DFT results

OH⁻-induced splitting of SiF3-OSi(OH)3 (SiO2 model cluster) at its Si–O bond under aqueous conditions, associative attack at 1 molar etchant, with 3 more water molecules included explicitly / LC-ωPBE-D3(BJ)/SMD//B3LYP-D4 (remark: this method missed its lab check; the vibrations don't confirm a saddle) / Gibbs energy of the first transition state relative to the separated reactants (Si-O forms and H transfer, 25 °C) -13.8 kJ/mol
HF2⁻-induced splitting of Si(SiH3)2(OH)-GeH3 (SiGe model cluster) at its Si–Ge bond under aqueous conditions, associative attack at 1 molar etchant, with 3 more water molecules included explicitly / PBE0-D3(BJ)/SMD//B3LYP-D4 (remark: this method missed its lab check; rough, as its top isn't a saddle; ωB97M-V's barriers for Ge and SiGe are far above those from measured etch rates) / Gibbs energy barrier at 25 °C (largest rise from the reactants or any minimum reached first) 72.2 kJ/mol / log10 of the Eyring rate per bond in s⁻¹ (25 °C, 1 mol/L of etchant) 0.2
a-InGaZnO (In:Ga:Zn = 1:3:2), O vacancy (charge +1; the missing O was bonded to 2 Ga and 2 Zn; nearest metals Zn at 1.6 Å, Ga at 1.8 Å, Ga at 2.3 Å, Zn at 2.4 Å and Ga at 3.4 Å) / LAK on r2SCAN geometries (remark: not checked against measurements; a learned potential made the glass; this form is never the stable one in HSE06) / standard deviation of the whole ESR pattern from In, Ga and H hyperfine splittings 93.4 mT / standard deviation of the whole ESR pattern from In, Ga and H hyperfine splittings (without the nucleus that adds most) 6.0 mT / participation ratio of the spin (as a share of a cell of about 170 atoms) 0.040
Sn-doped t-HfO2 (P42/nmc, 6.25% Sn on cation sites), coherent with the (111) plane of the polar phase at -2% biaxial strain, in its own most stable orientation, one SQS supercell (Hf30Sn2O64) / DFT (LDA) (remark: not checked against measurements; the tetragonal cell is distorted, and is tetragonal only on average) / shortest edge of the pseudocubic cell 5.057 Å / middle edge of the pseudocubic cell 5.060 Å / longest edge of the pseudocubic cell 5.195 Å
a regular Hf-O bond near the interface of HfO2/nitrided SiO2 on Si(001), 1.1 Å into the amorphous SiO2 from interface 2, the first interface of SiO2 with HfO2, total charge 0, reaction: Hf-O + H2 → Hf-H + H-O / RPBE + transition-state theory with a kT/h prefactor (remark: one path at one site in one model; the bonds that change differ from those named; an end point may not be fully relaxed; not checked against measurements) / log10 of the zero-point-corrected forward rate per second (at 125 °C) -21.4 / log10 of the zero-point-corrected forward rate per second (at 400 °C) -7.2 / log10 of the zero-point-corrected reverse rate per second (at 125 °C) 5.0 / log10 of the zero-point-corrected reverse rate per second (at 400 °C) 8.5
gas-phase reaction V(NH2)4 → V(NH2)3 + NH2 / ωB97M(2)//PBE0-D3(BJ) (remark: not checked against measurements) / bond dissociation enthalpy at 298 K 336.0 kJ/mol
gas-phase reaction Ti(NMe2)3(OiPr) → Ti(NMe2)3(OH) + propene / ωB97M(2)//PBE0-D3(BJ) (remark: not checked against measurements) / activation enthalpy at 298 K (one step) 263.2 kJ/mol
diamond cubic Si, silver on a lattice site, defect charge -2, electron spin 1/2, point symmetry ~C1 / r2SCAN on HSE06 geometries / net spin on all the Ag atoms 0.16 electrons / net spin on all the Si atoms 0.84 electrons
gas-phase reaction TiH3(SH)⁻ → TiH2(SH)⁻ + H / ωB97M-V//ωB97X-D3(BJ) (remark: not checked against measurements) / dissociation energy at 0 K 2.75 eV
reaction N2H4* → 2 NH2* on Ru(0001) precovered with 1.3 PhEt per nm², 1.59 nm² cell, PhEt: ethylbenzene / rev-vdW-DF2 (remark: this method missed its lab check on clean surfaces' barriers; the clean surface's cell may differ in width) / energy of the transition state less that on the clean surface, both relative to the gas 0.39 eV
bulk solid phase of In2O3 [Ia-3], etch reaction 1/2 In2O3(s) + 3 HCl(g) + 2 CO(g) → InCl3(CO)2(g) + 1.5 H2O(g) / RPBE//r2SCAN+rVV10 (remark: only r2SCAN+rVV10 has a lab check's verdict) / overall reaction energy per atom removed -1.47 eV
unsupported (110) nanosheet comprising 8 cationic layers of m-ZrO2 (P21/c), in-plane lattice: relaxed, reference area: as cut, surfaces: bare / r2SCAN+rVV10 (remark: not checked against measurements; the k-mesh can miss a band edge) / ionisation energy (mean of both faces) 6.20 eV / electron affinity (mean of both faces) 1.94 eV / calculated band gap (counting any surface states) 4.25 eV
surface reaction CHCCH_ads → CHC_ads + CH_ads over Rh(111) / rev-vdW-DF2 (remark: not checked against measurements) / reaction energy (each species adsorbed separately) -0.03 eV
NH2 adlayer on the Si-terminated TiSi(210) surface (b < c < a), periodic surface cell of 0.97 square nanometres / r2SCAN+rVV10//rev-vdW-DF2 (remark: not checked against measurements; lies above a mixture of thinner and denser layers in rev-vdW-DF2) / mean formation energy per adsorbate (10.3 per nm², against NH3(g) and H2(g)) -0.30 eV
Si-Si bond cleavage in SiH(OH)2-SiH3 (a cluster model of silicon) by HF2⁻ in aqueous solution, associative attack at 1 molar etchant, with 3 more water molecules included explicitly / ωB97M-V/SMD//B3LYP-D4 (remark: this method missed its lab check) / electronic energy of the reactant complex relative to the separated reactants -50.2 kJ/mol / electronic energy of the first transition state relative to the separated reactants (Si-F forms) -12.6 kJ/mol / electronic energy of the first intermediate relative to the separated reactants (adduct) -33.5 kJ/mol / electronic energy of the second transition state relative to the separated reactants (Si-Si breaks) -6.8 kJ/mol / electronic energy of the second intermediate relative to the separated reactants (with the bond broken and a new group on the center) -27.8 kJ/mol / electronic energy of the third transition state relative to the separated reactants (H transfer) -18.2 kJ/mol
Cu [Fm-3m], under uniaxial tension along [111], all other stress components relaxed / DFT (PBEsol) (remark: not checked against measurements; in r2SCAN an instability sets in before the peak) / engineering tensile strain at the peak stress 22.5 %
vulcanite CuTe [Pmmn], crystal structure from r²SCAN, cell edges a, b, c in order of increasing length / DFT (PBEsol) (remark: without dispersion, so weakly bound layers or chains may lie too far apart; the lattice has imaginary phonons at 295 K in one or more functionals) / ballistic conductance per area (across the (111) plane) 0.605 ×10¹⁵ S/m²
a-InGaO (In:Ga = 1:1), O atom (bonded to 2 In and 1 Ga; 2.85 Å from the defect) at an O vacancy (charge +2; the missing O was bonded to 2 In and 1 Ga; nearest metals In at 2.1 Å, In at 2.7 Å, Ga at 3.0 Å, Ga at 3.1 Å and Ga at 3.2 Å) / DFT (r2SCAN) (remark: not checked against measurements; a learned potential made the glass; includes a lasting rearrangement of the glass; without the cell's charged background, about 0.2 eV higher per unit of positive charge; with the core hole its sign may differ) / initial-state O 1s binding-energy shift (relative to its element's mean in the defect-free film) 0.03 eV / initial-state O 1s binding-energy shift (relative to the same atom without the defect) -0.23 eV
amorphous HfO2 with 6.7 OH per nm², reaction O-H* + MoCl5 → O-MoCl4* + HCl, 1.19 nm² cell, gas at 10 Pa / transition-state theory on r2SCAN+rVV10 (remark: this method missed its lab check on sticking probabilities; one patch of a glass that a learned potential made; the saddle may be that of another motion; with estimated vibrations) / log10 of the reaction probability per collision (250 °C) 0.0
two-atom system of uncharged P and Zr in free space, head-on impact, CM-frame energies, lowest electronic state obtained / scalar-relativistic PBE0 (remark: not checked against measurements) / distance of closest approach (at 1 eV) 1.712 Å / distance of closest approach (at 3 eV) 1.652 Å / distance of closest approach (at 10 eV) 1.508 Å / distance of closest approach (at 30 eV) 1.294 Å / distance of closest approach (at 100 eV) 1.028 Å / distance of closest approach (at 300 eV) 0.771 Å
surface reaction CH3CHO* → CH3CO* + H* on the Ni-terminated δ-Ni2Si(100) surface (axes b < a < c) / rev-vdW-DF2 (remark: not checked against measurements) / reaction energy (each species adsorbed separately) -0.23 eV
amorphous InGaZnO4 generated with a cooling rate of 3 K/ps, Ga atom (neighbours O at 1.84, 1.85, 1.89 and 2.03 Å; nearest metal Ga at 2.73 Å; 1.61 Å from the defect) at an O vacancy (charge +1; the missing O was bonded to 1 In, 1 Ga and 1 Zn; nearest metals Ga at 1.6 Å, Zn at 1.8 Å, In at 2.0 Å, Zn at 3.4 Å and In at 3.4 Å) / DFT (r2SCAN) (remark: a learned potential made the glass; this form is never the stable one in HSE06) / net s spin on the atom (in its PAW sphere) 0.031 electrons / net p spin on the atom (in its PAW sphere) 0.029 electrons / net d spin on the atom (in its PAW sphere) 0.008 electrons
pristine surface of amorphous Al2O3, surface O atom (bonded to 2 Al, and to Al of the adsorbate; 0.1 Å above the adsorbate-free surface's top heavy atom; one of 2 alike) beside reacted AlMe3 (split into C2H6Al (on Al and O) and CH3 (on Al)), 0.90 nm⁻² coverage / r2SCAN on r2SCAN+rVV10 geometries (remark: one small patch, and a learned potential made the glass; other products may be lower) / Bader charge of O (ground state) -1.67 e / Bader charge of O (with the core hole, counting its charge) -0.94 e
transformation of H2SO4 plus Si(OH)3(NHSiH3) into SiH3(NH2) plus Si(OH)3(OS(O)2(OH)) under aqueous conditions, undissociated solutes at 1 mol L⁻¹ in pure water, no explicit solvent molecules / LC-ωPBE-D3(BJ)/SMD//B3LYP-D4 (remark: checked against only a few measurements) / Gibbs energy of reaction at 25 °C -20.6 kJ/mol
Nb [Im-3m], free-standing 0.49 nm diameter [111] nanowire, 3 atoms per repeat / DFT (r2SCAN) (remark: magnetic here, unlike the bulk, perhaps spuriously) / mean change in bond length on relaxing from the ideal cut -6.8 % / largest distance between nuclei across the wire 2.3 Å
La-doped wurtzite Al0.67Sc0.33N with La on 8.33% of cation sites, (0001) growth plane, +1% biaxial strain, disorder represented by a single quasi-random Al28Sc16La4N48 supercell / DFT (PBEsol) (remark: not checked against measurements) / longitudinal sound speed along c at open circuit 7.78 km/s
intermetallic Al3Sc [Pm-3m], substitutional Ta solute on the Sc site at a coherent (111) twin boundary, mirror twin / PBEsol on rescaled r2SCAN geometries (VASP) (remark: not checked against measurements; the reference site may not be converged) / segregation energy (on the site nearest the fault plane, negative if bound) 0.085 eV / segregation energy (on the lowest site near the fault, negative if bound) 0.004 eV
amorphous Si3N4 film surface with NH2 and NH site densities of 4.3 and 4.3 nm⁻², respectively, pinacolborane adsorbed, 1.16 nm² periodic slab model / optB88-vdW//r2SCAN+rVV10 (remark: not checked against measurements; one patch of a glass that a learned potential made; the slab has a lower form) / molecular adsorption energy (negative if bound) -1.00 eV
α-quartz SiO2 [P3221], N on O's site next to N on O's site, charge +1, spin 1/2, about C1 symmetry, nucleus: Si with 3 O at 1.59 to 1.62 Å and 1 N at 1.85 Å, 2.79 Å from the atom with the most spin / r2SCAN on HSE06 geometries / net spin on the atom (in its Voronoi cell) 0.002 electrons
H-terminated Si(001)-(2×1), neutral N atom on Si's site, computational cell spanning 2.36 nm^2 / rev-vdW-DF2//r2SCAN+rVV10 (remark: r2SCAN+rVV10 missed its lab check; includes a rearrangement of the surface) / segregation energy from the ninth atomic layer to the top atomic layer (negative if favourable) -0.79 eV / segregation energy from the ninth atomic layer to the third atomic layer (between the dimer rows) (negative if favourable) 0.28 eV / segregation energy from the ninth atomic layer to the third atomic layer (under a dimer row) (negative if favourable) -0.48 eV / segregation energy from the ninth atomic layer to the fourth atomic layer (between the dimer rows) (negative if favourable) 0.19 eV / segregation energy from the ninth atomic layer to the fourth atomic layer (under a dimer row) (negative if favourable) -0.23 eV / segregation energy from the ninth atomic layer to the sixth atomic layer (negative if favourable) 0.02 eV
polar orthorhombic (Pca21) HfO2 with Si on 6.25% of the cation sites and uncompensated vacancies on 3.12% of the O sites, stress-free, one quasi-random Hf30Si2O62 cell / r2SCAN+rVV10 (remark: not checked against measurements) / lattice constant a 5.234 Å / lattice constant b 4.981 Å / lattice constant c 4.983 Å
AlF3 (amorphous), reaction Al(NMe2)3* → Al vacancy + Al(NMe2)3(g) at a top Al atom (originally bonded to 5 F), in-plane supercell area: 1.39 nm2 / RPBE//r2SCAN+rVV10 (remark: not checked against measurements; one site of one small amorphous model) / desorption energy of the etch product 1.44 eV